[ωB97M-V/SMD//B3LYP-D4 with 12 explicit outer waters and a learned potential's vibrations] aqueous conversion of [Ce(C4H4O6)(OH)(H2O)6] (square antiprismatic, doublet, ligand bound by 1 carboxyl O, protonated at alcohol O ×2) to [Ce(C4H4O6)(OH)(H2O)3] (capped trigonal prismatic, doublet, ligand bound by 1 alcohol OH and 2 carboxyl O, protonated at alcohol O and coordinated alcohol O), balanced by liquid water; ligand, in any protonation state: L-tartrate (remark: not checked against measurements; unsure by about 10 kJ/mol): standard Gibbs energy change (ΔG°, 25 °C) = 6.0 kJ/mol
[PBE0-D3(BJ)/SMD//B3LYP-D4 with no outer waters] the aqueous conversion of [Ta(C2O4)3(H2O)2]⁻ (dodecahedral, singlet, ligand bound by 6 carboxyl O) to [Ta(C2HO4)(C2O4)2(OH)(H2O)]⁻ (pentagonal bipyramidal, singlet, ligand bound by 5 carboxyl O, protonated at carboxyl O), balanced by liquid water; ligand, in any protonation state: oxalate (remark: not checked against measurements): standard Gibbs energy change (ΔG°, 25 °C) = 3.4 kJ/mol
[LC-ωPBE-D3(BJ)/SMD//B3LYP-D4 with no outer waters] aqueous conversion of [Zr(C9H6NO)(OH)(H2O)4]²⁺ (distorted pentagonal bipyramidal, singlet, ligand bound by 1 phenolic O and 1 ring N) to [Zr(C9H7NO)(OH)2(H2O)4]²⁺ (pentagonal bipyramidal, singlet, ligand bound by 1 phenolic O, protonated at ring N), balanced by liquid water; ligand, in any protonation state: 8-hydroxyquinolinate (remark: not checked against measurements): standard Gibbs energy change (ΔG°, 25 °C) = 13.6 kJ/mol
[PBE0-D3(BJ)/SMD//B3LYP-D4 with no outer waters] aqueous conversion of [Sn(C6H4O2)(OH)]⁻ (distorted trigonal pyramidal, singlet, ligand bound by 2 phenolic O) to [Sn(C6H5O2)(OH)2]⁻ (trigonal pyramidal, singlet, ligand bound by 1 phenolic O, protonated at phenolic O), balanced by liquid water; ligand, in any protonation state: catecholate (remark: not checked against measurements): standard Gibbs energy change (ΔG°, 25 °C) = 29.2 kJ/mol
[PBE0-D3(BJ)/SMD//B3LYP-D4 with no outer waters] aqueous conversion of [Ce(C4H2O4)(H2O)8]⁺ (capped square antiprismatic, doublet, ligand bound by 1 carboxyl O) to [Ce(C4H2O4)(H2O)7]⁺ (dodecahedral, doublet, ligand bound by 1 carboxyl O), balanced by liquid water; ligand, in any protonation state: maleate (remark: not checked against measurements): standard Gibbs energy change (ΔG°, 25 °C) = -11.0 kJ/mol
[PBE0-D3(BJ)/SMD//B3LYP-D4 with no outer waters] the aqueous conversion of [ZnI2(H2O)2] (tetrahedral, singlet) to [ZnI2(H2O)3] (trigonal bipyramidal, singlet), balanced by liquid water (remark: not checked against measurements): standard Gibbs energy change (ΔG°, 25 °C) = 10.3 kJ/mol
[ωB97M-V/SMD//B3LYP-D4 with 12 explicit outer waters and a learned potential's vibrations] aqueous conversion of [Bi(NH2OH)(OH)(H2O)5]²⁺ (capped octahedral, singlet, ligand bound by 1 amine N, protonated at O on N) to [Bi(NH2OH)(OH)(H2O)5]²⁺ (capped trigonal prismatic, singlet, ligand bound by 1 O on N, protonated at amine N), ligand, in any protonation state: hydroxylamine (remark: not checked against measurements; unsure by about 10 kJ/mol): standard Gibbs energy change (ΔG°, 25 °C) = 2.0 kJ/mol
[PBE0-D3(BJ)/SMD//B3LYP-D4 with no outer waters] aqueous conversion of [Zn(NO3)3(H2O)3]⁻ (octahedral, singlet, ligand bound by 3 O) to [Zn(NO3)3(H2O)]⁻ (octahedral, singlet, ligand bound by 5 O), balanced by liquid water; ligand, in any protonation state: nitrate (remark: not checked against measurements): standard Gibbs energy change (ΔG°, 25 °C) = -6.0 kJ/mol
[PBE0-D3(BJ)/SMD//B3LYP-D4 with no outer waters] the aqueous conversion of [Ce(H3SiO4)2(H2O)6]⁺ (square antiprismatic, doublet, ligand bound by 2 O, protonated at O ×6) to [Ce(H3SiO4)2(H2O)5]⁺ (capped trigonal prismatic, doublet, ligand bound by 2 O, protonated at O ×6), balanced by liquid water; ligand, in any protonation state: silicate (remark: not checked against measurements): standard Gibbs energy change (ΔG°, 25 °C) = -5.4 kJ/mol
[ωB97M-V/SMD//B3LYP-D4 with 12 explicit outer waters and a learned potential's vibrations] aqueous conversion of [Pt(CH2N5)2(H2O)2] (square planar, singlet, ligand bound by 2 ring N) to [Pt(CH2N5)(CH3N5)(OH)(H2O)] (square planar, singlet, ligand bound by 2 ring N, protonated at ring N), balanced by liquid water; ligand, in any protonation state: 5-aminotetrazolate (remark: not checked against measurements; unsure by about 10 kJ/mol): standard Gibbs energy change (ΔG°, 25 °C) = 21.0 kJ/mol
[PBE0-D3(BJ)/SMD//B3LYP-D4 with no outer waters] the aqueous conversion of [NiCl4(H2O)2]⁻ (octahedral, doublet) to [NiCl4]⁻ (tetrahedral, quartet), balanced by liquid water (remark: not checked against measurements): standard Gibbs energy change (ΔG°, 25 °C) = -31.6 kJ/mol
[r2SCAN-D4/SMD//B3LYP-D4 with no outer waters] aqueous conversion of [Ce(NO3)(H2O)7]²⁺ (capped square antiprismatic, doublet, ligand bound by 2 O) to [Ce(NO3)(H2O)8]²⁺ (capped square antiprismatic, doublet, ligand bound by 1 O), balanced by liquid water; ligand, in any protonation state: nitrate (remark: not checked against measurements; Ce's f orbital was held fixed, which can move it by several kJ/mol): standard Gibbs energy change (ΔG°, 25 °C) = 13.3 kJ/mol
[PBE0-D3(BJ)/SMD//B3LYP-D4 with no outer waters] aqueous conversion of [Bi(C2H8N2)(OH)(H2O)4]²⁺ (distorted pentagonal bipyramidal, singlet, ligand bound by 2 amine N) to [Bi(C2H8N2)(OH)(H2O)3]²⁺ (octahedral, singlet, ligand bound by 2 amine N), balanced by liquid water; ligand, in any protonation state: ethylenediamine (remark: not checked against measurements): standard Gibbs energy change (ΔG°, 25 °C) = -8.4 kJ/mol
[LC-ωPBE-D3(BJ)/SMD//B3LYP-D4 with no outer waters] aqueous conversion of [Cr(C2H7NO)(C2H8NO)(OH)(H2O)2]³⁺ (octahedral, quartet, ligand bound by 2 alcohol OH and 1 amine N, protonated at amine N and coordinated alcohol O ×2) to [Cr(C2H7NO)2(H2O)4]³⁺ (octahedral, quartet, ligand bound by 2 amine N, protonated at alcohol O ×2), balanced by liquid water; ligand, in any protonation state: ethanolamine (remark: not checked against measurements): standard Gibbs energy change (ΔG°, 25 °C) = 29.4 kJ/mol
[r2SCAN-D4/SMD//B3LYP-D4 with no outer waters] aqueous conversion of [La(C3H2O4)(OH)(H2O)6] (distorted dodecahedral, singlet, ligand bound by 1 carboxyl O) to [La(C3H2O4)(OH)(H2O)5] (dodecahedral, singlet, ligand bound by 2 carboxyl O), balanced by liquid water; ligand, in any protonation state: malonate (remark: not checked against measurements): standard Gibbs energy change (ΔG°, 25 °C) = 5.1 kJ/mol